Calculated properties

According to HSE06 hybrid DFT, the Zr_{Al}–Ti_{Al} complex in 2H-AlN (charge +1, spin 1/2, about Cs symmetry, nucleus: Al with 4 N at 1.87 to 1.90 Å, 3.16 Å from the atom with the most spin, mean of 2 alike) has a quadrupole coupling constant C_Q(²⁷Al) of 2.16 MHz, a η of 0.89, a spin density integrated over the atom's Voronoi cell of 0.003 electrons, a l = 0 projected spin population in the atom's PAW sphere of 0.001 electrons and a N_p↑ − N_p↓ in the atom's PAW sphere of 0.001 electrons.